r²SCAN run on TiAl6 [C2/m, monoclinic] finished: mean distance from the Ti site to its 12 nearest neighbours = 2.817 Å
r²SCAN run on TiAl2 [P21/m] finished: mean distance from the Ti site to its 12 nearest neighbours = 2.826 Å